Simulation summary

C₄H₈ClN [#14] / r²SCAN+rVV10 / field gradient Vzz (N) 2.43 ×10²¹ V/m² / field gradient's asymmetry (N) 0.04 / quadrupole coupling size (N) 1.20 MHz / highest NQR line (N) 0.911 MHz / field gradient Vzz (Cl) -2.31 ×10²¹ V/m² / field gradient's asymmetry (Cl) 0.80
Ru₂HfSb [#123] / DFT (r2SCAN) / states at Fermi level with spin-orbit coupling 0.35 per eV per atom
YNi4Ga [P-6m2] / DFT (r2SCAN) / resistivity times mean free path along worst axis 21.8 ×10⁻¹⁶ Ω m²
SrAu₉Bi₂ [#166] / DFT (r2SCAN) / interband ε2 (0.5 eV) 73 / interband ε2 (0.75 eV) 50 / interband ε2 (1 eV) 43 / interband ε2 (1.25 eV) 27 / interband ε2 (1.5 eV) 24 / interband ε2 (2 eV) 20
YMgRh₄Ga₂ [#123] / DFT (r2SCAN) / interband ε2 (3 eV) 16 / interband ε2 (5 eV) 7.7
NaAgIn₂S₄ [#82] / r²SCAN + spin-orbit coupling / r2SCAN gap with the coupling 1.59 eV
V₃AsTe₃ [#176] / r²SCAN shifted to the HSE06 gap / refractive index at 589 nm (across c) 2.96 / refractive index at 589 nm (along c) 3.55
CuNiRhF₆ [#102] / r²SCAN+U / mean Bader basin volume (Cu) 10.1 Å³ / mean Bader basin volume (Ni) 9.1 Å³ / mean Bader basin volume (Rh) 13.1 Å³ / mean Bader basin volume (F) 12.3 Å³
Cu₆AlO₈Cl [#166] / DFT (r2SCAN) / quadrupole coupling size (Cl) 1.19 MHz / highest NQR line (Cl) 0.597 MHz
ScHf₂Zr₃N₆ [#12] / DFT (r2SCAN) / computed band gap with spin-orbit coupling 0.00 eV
LaPd2Zn2 [I4/mmm] / DFT (r2SCAN) / bulk modulus 97 GPa
AgBi₂GeTe₄ [#10] / r²SCAN+rVV10 / states at Fermi level with spin-orbit coupling 0.54 per eV per atom
TaAgAl [#11] / DFT (r2SCAN) / volume 16.7 Å³/atom
CsBe2GaCl6 [C2/c] / r²SCAN+rVV10 / electrons per atom (filled shells, Cs 5p) 6.0 / band centre from the valence band top (filled shells, Cs 5p) -6.40 eV / electrons per atom (filled shells, Ga 4s) 1.9 / band centre from the valence band top (filled shells, Ga 4s) -1.92 eV / electrons per atom (filled shells, Ga 4p) 0.7 / electrons per atom (filled shells, Cl 3p) 5.4
Bi₂O₂S [#164] / DFT (r2SCAN) / energy of formation -1.00 eV/atom
Ba₃CuZn₃ [#12] / DFT (r2SCAN) / field gradient Vzz (Cu) 2.58 ×10²¹ V/m² / field gradient's asymmetry (Cu) 0.69 / quadrupole coupling size (Cu) 13.7 MHz / highest NQR line (Cu) 7.39 MHz
LaCoZn [#12] / DFT (r2SCAN) / nearest neighbours (Co–Co) 2.33 Å / nearest neighbours (Co–Zn) 2.46 Å / nearest neighbours (La–Co) 2.64 Å
SrHf(PO₄)₂ [#12] / DFT (r2SCAN) / mean Bader basin volume (Sr) 18.1 Å³ / mean Bader basin volume (Hf) 9.9 Å³ / mean Bader basin volume (P) 2.8 Å³ / mean Bader basin volume (O) 16.3 Å³
MgPt₉Ga₂ [#123] / DFT (r2SCAN) / volume 15.0 Å³/atom
LiSr₂TaN₃F [#61] / r²SCAN shifted to the HSE06 gap / onset of direct absorption at 1 per μm 4.14 eV / computed onset above band gap 0.04 eV / onset of direct absorption at 10 per μm 4.35 eV / direct absorption at 589 nm 0.00 per μm / efficiency of an ideal solar cell 0.5 μm thick by direct absorption 0.0 %
Sr₂Nb₅O₉ [#123] / DFT (r2SCAN) / elastic constant (C11) 434 GPa / elastic constant (C12) 95.9 GPa / elastic constant (C13) 98.6 GPa / elastic constant (C33) 338 GPa / elastic constant (C44) 80.5 GPa / elastic constant (C66) 104 GPa
MgHf₃P₄ [#13] / DFT (r2SCAN) / field gradient Vzz (Mg) -0.19 ×10²¹ V/m² / field gradient's asymmetry (Mg) 0.10 / quadrupole coupling size (Mg) 0.908 MHz / highest NQR line (Mg) 0.272 MHz
Ti₃CAsN [#164] / DFT (r2SCAN) / permittivity at 633 nm (ε1) -4.4 / permittivity at 633 nm (ε2) 19
BaRhIn [#14] / DFT (r2SCAN) / unscreened plasma energy of free electrons 2.33 eV / least unscreened plasma energy over polarisations 1.82 eV / lowest plasmon 9.56 eV / sunlight absorbed by an opaque piece 47 % / daylight through a 10 nm film 33 % / width of hyperbolic range 0.00 eV
NaPu(CO₃)₂ [#26] / r²SCAN+U / largest spin moment within a sphere 4.54 μB / best other order less best altermagnet -0.7 meV per magnetic atom
K₂Li₂ThS₄ [#12] / r²SCAN shifted to the HSE06 gap / onset of direct absorption at 1 per μm 3.80 eV / computed onset above band gap 0.30 eV / onset of direct absorption at 10 per μm 4.23 eV / direct absorption at 589 nm 0.00 per μm / efficiency of an ideal solar cell 0.5 μm thick by direct absorption 0.4 %
BaCa₃Pt [#2] / r²SCAN+rVV10 / resistivity times mean free path along worst axis 45.1 ×10⁻¹⁶ Ω m²
YTiNi2 [P4/mmm] / DFT (r2SCAN) / states at the Fermi level per eV per atom of its element (Y 4d) 0.71 / states at the Fermi level per eV per atom of its element (Ti 3d) 0.66 / states at the Fermi level per eV per atom of its element (Ni 3d) 0.37
Sc₃MgPd₁₂ [#123] / DFT (r2SCAN) / mean Bader basin volume (Sc) 9.8 Å³ / mean Bader basin volume (Mg) 5.5 Å³ / mean Bader basin volume (Pd) 17.8 Å³
BaCoGe [Cmme] / r²SCAN+rVV10 / energy of formation -0.36 eV/atom
BaGa₂Te₄ [#125] / r²SCAN+rVV10 shifted to the HSE06 gap / refractive index at long wavelengths 2.78 / electronic permittivity 7.74 / refractive index at 589 nm 3.24 / birefringence at long wavelengths 0.279 / birefringence at 589 nm 0.354 / onset of direct absorption at 1 per μm 2.32 eV
LaNbRuGe₂ [#119] / DFT (r2SCAN) / colour CIELAB (L*) 74 / colour CIELAB (a*) 4 / colour CIELAB (b*) -3 / colour CIELAB (C*) 5